cubic cobalt disilicide (space group Fm-3m, #225), CaF2 prototype, tensile axis ∥ [110], all other σ_ij = 0 by DFT-r2SCAN → length of the most stretched Co–Si bond at 12.5% tensile strain 2.440 angstrom